DFT results

ωB97M-V//ωB97X-D3(BJ) predicts that gaseous SnMeEt (name: ethyl(methyl)tin) has a contribution of tin 5p atomic orbitals to the molecular orbital holding the excess electron in the relaxed anion of 95 % and a √⟨r²⟩ of the excess-electron orbital at the anion's equilibrium structure of 2.3 angstrom.

ωB97M-V//ωB97X-D3(BJ) gives gaseous SnH3Br (name: bromotrihydridotin) a contribution of tin 5p atomic orbitals to the molecular orbital holding the excess electron in the relaxed anion of 44 %, a contribution of bromine 4p atomic orbitals to the molecular orbital holding the excess electron in the relaxed anion of 22 %, a contribution of tin 5s atomic orbitals to the molecular orbital holding the excess electron in the relaxed anion of 17 %, a contribution of hydrogen 1s atomic orbitals to the molecular orbital holding the excess electron in the relaxed anion of 13 % and a √⟨r²⟩ of the excess-electron orbital at the anion's equilibrium structure of 2.3 angstrom.

ωB97M-V//ωB97X-D3(BJ) predicts that gaseous Sn(SH) (name: (sulfanyl)tin) has a contribution of tin 5p atomic orbitals to the molecular orbital holding the excess electron in the relaxed anion of 90 %, a contribution of sulfur 3p atomic orbitals to the molecular orbital holding the excess electron in the relaxed anion of 8 % and a √⟨r²⟩ of the excess-electron orbital at the anion's equilibrium structure of 2.2 angstrom.

ωB97M-V//ωB97X-D3(BJ) predicts that gaseous Sn(tBu)(NMe2) (name: (tert-butyl)(dimethylamido)tin) has a contribution of tin 5p atomic orbitals to the molecular orbital holding the excess electron in the relaxed anion of 96 % and a √⟨r²⟩ of the excess-electron orbital at the anion's equilibrium structure of 2.2 angstrom.

ωB97M-V//ωB97X-D3(BJ) predicts that gaseous SnMe3 (name: trimethyltin) has a contribution of tin 5p atomic orbitals to the molecular orbital holding the excess electron in the relaxed anion of 53 %, a contribution of tin 5s atomic orbitals to the molecular orbital holding the excess electron in the relaxed anion of 22 %, a contribution of carbon 2p atomic orbitals to the molecular orbital holding the excess electron in the relaxed anion of 13 %, a contribution of hydrogen 1s atomic orbitals to the molecular orbital holding the excess electron in the relaxed anion of 6 % and a √⟨r²⟩ of the excess-electron orbital at the anion's equilibrium structure of 2.1 angstrom.

ωB97M-V//ωB97X-D3(BJ) gives gaseous SnH2(vinyl) (name: dihydrido(vinyl)tin) a contribution of tin 5p atomic orbitals to the molecular orbital holding the excess electron in the relaxed anion of 62 %, a contribution of tin 5s atomic orbitals to the molecular orbital holding the excess electron in the relaxed anion of 21 %, a contribution of hydrogen 1s atomic orbitals to the molecular orbital holding the excess electron in the relaxed anion of 11 %, a contribution of carbon 2p atomic orbitals to the molecular orbital holding the excess electron in the relaxed anion of 4 % and a √⟨r²⟩ of the excess-electron orbital at the anion's equilibrium structure of 1.9 angstrom.

ωB97M-V//ωB97X-D3(BJ) gives gaseous Sn(iPr)(NMe2) (name: (dimethylamido)(isopropyl)tin) a contribution of tin 5p atomic orbitals to the molecular orbital holding the excess electron in the relaxed anion of 90 %, a contribution of nitrogen 2p atomic orbitals to the molecular orbital holding the excess electron in the relaxed anion of 5 % and a √⟨r²⟩ of the excess-electron orbital at the anion's equilibrium structure of 2.3 angstrom.

ωB97M-V//ωB97X-D3(BJ) predicts that gaseous SnMe3Ph (name: trimethyl(phenyl)tin) (remark: the ion is at best metastable) has a contribution of tin 5p atomic orbitals to the molecular orbital holding the excess electron in the relaxed anion of 35 %, a contribution of carbon 2p atomic orbitals to the molecular orbital holding the excess electron in the relaxed anion of 25 %, a contribution of tin 5s atomic orbitals to the molecular orbital holding the excess electron in the relaxed anion of 15 %, a contribution of carbon 2s atomic orbitals to the molecular orbital holding the excess electron in the relaxed anion of 10 %, a contribution of hydrogen 1s atomic orbitals to the molecular orbital holding the excess electron in the relaxed anion of 5 % and a weight of the relaxed anion's excess-electron orbital outside the span of the occupied free-atom shells of 10 %.

ωB97M-V//ωB97X-D3(BJ) predicts that gaseous SnMe(OMe) (name: methoxo(methyl)tin) has a contribution of tin 5p atomic orbitals to the molecular orbital holding the excess electron in the relaxed anion of 92 % and a √⟨r²⟩ of the excess-electron orbital at the anion's equilibrium structure of 2.2 angstrom.

ωB97M-V//ωB97X-D3(BJ) gives gaseous SnMe3(SiH3) (name: trimethyl(silyl)tin) (remark: the ion is at best metastable) a contribution of tin 5p atomic orbitals to the molecular orbital holding the excess electron in the relaxed anion of 27 %, a contribution of silicon 3p atomic orbitals to the molecular orbital holding the excess electron in the relaxed anion of 20 %, a contribution of tin 5s atomic orbitals to the molecular orbital holding the excess electron in the relaxed anion of 15 %, a contribution of carbon 2p atomic orbitals to the molecular orbital holding the excess electron in the relaxed anion of 10 %, a contribution of hydrogen 1s atomic orbitals to the molecular orbital holding the excess electron in the relaxed anion of 10 % and a contribution of silicon 3s atomic orbitals to the molecular orbital holding the excess electron in the relaxed anion of 9 %.

ωB97M-V//ωB97X-D3(BJ) gives gaseous Sn(vinyl) (name: vinyltin) a contribution of tin 5p atomic orbitals to the molecular orbital holding the excess electron in the relaxed anion of 91 %, a contribution of carbon 2p atomic orbitals to the molecular orbital holding the excess electron in the relaxed anion of 9 % and a √⟨r²⟩ of the excess-electron orbital at the anion's equilibrium structure of 2.2 angstrom.

ωB97M-V//ωB97X-D3(BJ) gives gaseous SnH3(NiPr2) (name: (diisopropylamido)trihydridotin) (remark: the ion is at best metastable) a contribution of tin 5p atomic orbitals to the molecular orbital holding the excess electron in the relaxed anion of 36 %, a contribution of nitrogen 2p atomic orbitals to the molecular orbital holding the excess electron in the relaxed anion of 19 %, a contribution of hydrogen 1s atomic orbitals to the molecular orbital holding the excess electron in the relaxed anion of 19 %, a contribution of tin 5s atomic orbitals to the molecular orbital holding the excess electron in the relaxed anion of 17 %, a weight of the relaxed anion's excess-electron orbital outside the span of the occupied free-atom shells of 5 % and a √⟨r²⟩ of the excess-electron orbital at the anion's equilibrium structure of 2.3 angstrom.

ωB97M-V//ωB97X-D3(BJ) predicts that gaseous SnHBr2 (name: dibromohydridotin) has a contribution of tin 5p atomic orbitals to the molecular orbital holding the excess electron in the relaxed anion of 36 %, a contribution of bromine 4p atomic orbitals to the molecular orbital holding the excess electron in the relaxed anion of 27 %, a contribution of tin 5s atomic orbitals to the molecular orbital holding the excess electron in the relaxed anion of 22 %, a contribution of hydrogen 1s atomic orbitals to the molecular orbital holding the excess electron in the relaxed anion of 13 % and a √⟨r²⟩ of the excess-electron orbital at the anion's equilibrium structure of 2.2 angstrom.